Calculated properties

crystal & case & theory & remark & ⁹³Nb quadrupolar coupling constant (C$_{Q}$) [MHz] \\
\hline
monoclinic HfO$_{2}$ & $\mathrm{Nb_{Hf}}$–$\mathrm{Mg_{Hf}}$ complex, charge -2, spin 1/2, about C1 symmetry, nucleus: Nb with 7 O at 1.92 to 2.31 Å, part of the defect and with the most spin & PBEsol on HSE06 geometries & not checked against measurements & 109 \\